Within r²SCAN, RuCuZn4 (Cmmm) is found to have a unscreened plasma energy of free electrons of 4.71 eV, a least unscreened plasma energy over polarisations of 3.83 eV, a lowest plasmon of 13.37 eV, a plasmonic quality −ε1/ε2 at 633 nm of 0.01, a sunlight absorbed by an opaque piece of 44 % and a daylight through a 10 nm film of 33 %. Within r²SCAN, MgRu2Si2 (#139) is found to have a unscreened plasma energy of free electrons of 3.02 eV, a least unscreened plasma energy over polarisations of 2.50 eV, a lowest plasmon of 21.09 eV, a plasmonic quality −ε1/ε2 at 633 nm of 0.12, a sunlight absorbed by an opaque piece of 47 % and a daylight through a 10 nm film of 24 %. TaNbWMn (F-43m) was studied in r²SCAN, where its unscreened plasma energy of free electrons equals 5.55 eV, its lowest plasmon equals 15.36 eV, its sunlight absorbed by an opaque piece equals 38 %, its daylight through a 10 nm film equals 13 % and its mean interband ε2 from 800 to 2500 nm equals 40. Zr3IrAu2Al3 (#189) was studied in r²SCAN, where its unscreened plasma energy of free electrons equals 2.68 eV, its least unscreened plasma energy over polarisations equals 2.06 eV, its lowest plasmon equals 15.78 eV, its sunlight absorbed by an opaque piece equals 47 %, its daylight through a 10 nm film equals 24 % and its width of hyperbolic range equals 0.00 eV. Within r²SCAN, HfNiCu (#107) is found to have a unscreened plasma energy of free electrons of 4.40 eV, a least unscreened plasma energy over polarisations of 3.82 eV, a lowest plasmon of 13.43 eV, an interband onset of 0.42 eV, a sunlight absorbed by an opaque piece of 53 % and a daylight through a 10 nm film of 23 %. Within r²SCAN, Mg3Pd2Ga7 (#166) is found to have a unscreened plasma energy of free electrons of 5.92 eV, a least unscreened plasma energy over polarisations of 4.54 eV, a lowest plasmon of 14.21 eV, a plasmonic quality −ε1/ε2 at 633 nm of 0.65, a sunlight absorbed by an opaque piece of 23 % and a daylight through a 10 nm film of 17 %. Within r²SCAN, LaCo2B2C (#139) is found to have a unscreened plasma energy of free electrons of 3.16 eV, a least unscreened plasma energy over polarisations of 2.24 eV, a lowest plasmon of 15.27 eV, a plasmonic quality −ε1/ε2 at 633 nm of 0.04, a sunlight absorbed by an opaque piece of 44 % and a daylight through a 10 nm film of 21 %. Zr2FeIr (#123) was studied in r²SCAN, where its unscreened plasma energy of free electrons equals 4.53 eV, its least unscreened plasma energy over polarisations equals 4.17 eV, its lowest plasmon equals 13.02 eV, its sunlight absorbed by an opaque piece equals 42 %, its daylight through a 10 nm film equals 24 % and its width of hyperbolic range equals 0.00 eV. Within r²SCAN, La5Mg (#123) is found to have a unscreened plasma energy of free electrons of 2.97 eV, a least unscreened plasma energy over polarisations of 2.25 eV, a lowest plasmon of 9.76 eV, a plasmonic quality −ε1/ε2 at 633 nm of 0.40, a sunlight absorbed by an opaque piece of 35 % and a daylight through a 10 nm film of 22 %. TiNb2Pt (#131) was studied in r²SCAN, where its unscreened plasma energy of free electrons equals 3.45 eV, its least unscreened plasma energy over polarisations equals 3.09 eV, its lowest plasmon equals 13.46 eV, its plasmonic quality −ε1/ε2 at 633 nm equals 0.26, its sunlight absorbed by an opaque piece equals 34 % and its daylight through a 10 nm film equals 13 %. BaPt3AuGa (P-6m2) was studied in r²SCAN, where its unscreened plasma energy of free electrons equals 4.50 eV, its least unscreened plasma energy over polarisations equals 3.13 eV, its lowest plasmon equals 11.61 eV, its plasmonic quality −ε1/ε2 at 633 nm equals 0.23, its sunlight absorbed by an opaque piece equals 41 % and its daylight through a 10 nm film equals 27 %. Within r²SCAN, La9Ru4In5 (#139) is found to have a unscreened plasma energy of free electrons of 2.28 eV, a least unscreened plasma energy over polarisations of 2.08 eV, a lowest plasmon of 12.69 eV, a sunlight absorbed by an opaque piece of 47 %, a daylight through a 10 nm film of 21 % and a width of hyperbolic range of 0.00 eV. Ta2Ni3Pt2 (#12) was studied in r²SCAN, where its unscreened plasma energy of free electrons equals 3.50 eV, its least unscreened plasma energy over polarisations equals 2.68 eV, its lowest plasmon equals 14.64 eV, its sunlight absorbed by an opaque piece equals 46 %, its daylight through a 10 nm film equals 17 % and its width of hyperbolic range equals 0.00 eV. Within r²SCAN, Ti2CrNiRh2Al2 (P-4m2) is found to have a unscreened plasma energy of free electrons of 2.73 eV, a least unscreened plasma energy over polarisations of 2.67 eV, a lowest plasmon of 17.13 eV, a sunlight absorbed by an opaque piece of 48 %, a daylight through a 10 nm film of 22 % and a width of hyperbolic range of 0.00 eV. MgAu14Ga (#123) was studied in r²SCAN, where its unscreened plasma energy of free electrons equals 6.90 eV, its least unscreened plasma energy over polarisations equals 6.82 eV, its plasmonic quality −ε1/ε2 at 633 nm equals 2.0, its sunlight absorbed by an opaque piece equals 23 %, its daylight through a 10 nm film equals 48 % and its width of hyperbolic range equals 0.00 eV. Within r²SCAN, Sc5Rh2PdIn2 (#127) is found to have a unscreened plasma energy of free electrons of 2.81 eV, a least unscreened plasma energy over polarisations of 2.29 eV, a lowest plasmon of 12.09 eV, a plasmonic quality −ε1/ε2 at 633 nm of 0.03, a sunlight absorbed by an opaque piece of 42 % and a daylight through a 10 nm film of 26 %. TiTaZn2 (#123) was studied in r²SCAN, where its unscreened plasma energy of free electrons equals 5.21 eV, its least unscreened plasma energy over polarisations equals 3.66 eV, its lowest plasmon equals 16.36 eV, its sunlight absorbed by an opaque piece equals 43 %, its daylight through a 10 nm film equals 25 % and its width of hyperbolic range equals 0.00 eV. Within r²SCAN, ZrRh3Si2 (C2/m) is found to have a unscreened plasma energy of free electrons of 2.64 eV, a least unscreened plasma energy over polarisations of 1.83 eV, a lowest plasmon of 20.40 eV, a sunlight absorbed by an opaque piece of 45 %, a daylight through a 10 nm film of 21 % and a width of hyperbolic range of 0.00 eV. D019 Mg3Al was studied in r²SCAN, where its unscreened plasma energy of free electrons equals 7.07 eV, its least unscreened plasma energy over polarisations equals 6.90 eV, its lowest plasmon equals 12.15 eV, its plasmonic quality −ε1/ε2 at 633 nm equals 1.7, its sunlight absorbed by an opaque piece equals 14 % and its daylight through a 10 nm film equals 16 %. Cu4Ag (#129) was studied in r²SCAN, where its unscreened plasma energy of free electrons equals 8.69 eV, its least unscreened plasma energy over polarisations equals 8.13 eV, its plasmonic quality −ε1/ε2 at 633 nm equals 1.7, its sunlight absorbed by an opaque piece equals 18 %, its daylight through a 10 nm film equals 41 % and its width of hyperbolic range equals 0.00 eV. Sr2PtCu3Sb4 (P-4m2) was studied in r²SCAN, where its unscreened plasma energy of free electrons equals 4.37 eV, its least unscreened plasma energy over polarisations equals 3.07 eV, its lowest plasmon equals 13.52 eV, its sunlight absorbed by an opaque piece equals 43 %, its daylight through a 10 nm film equals 43 % and its width of hyperbolic range equals 0.00 eV. TaCoNiRh (Pmmm) was studied in r²SCAN, where its unscreened plasma energy of free electrons equals 3.51 eV, its least unscreened plasma energy over polarisations equals 3.16 eV, its lowest plasmon equals 16.39 eV, its sunlight absorbed by an opaque piece equals 40 %, its daylight through a 10 nm film equals 9 % and its width of hyperbolic range equals 0.00 eV. Ti6ON (#163) was studied in r²SCAN, where its unscreened plasma energy of free electrons equals 2.17 eV, its least unscreened plasma energy over polarisations equals 1.57 eV, its lowest plasmon equals 10.26 eV, its sunlight absorbed by an opaque piece equals 45 %, its daylight through a 10 nm film equals 22 % and its width of hyperbolic range equals 0.00 eV. Mg5Pt6Au (#71) was studied in r²SCAN, where its unscreened plasma energy of free electrons equals 5.92 eV, its least unscreened plasma energy over polarisations equals 5.54 eV, its lowest plasmon equals 16.42 eV, its plasmonic quality −ε1/ε2 at 633 nm equals 0.33, its sunlight absorbed by an opaque piece equals 33 % and its daylight through a 10 nm film equals 26 %.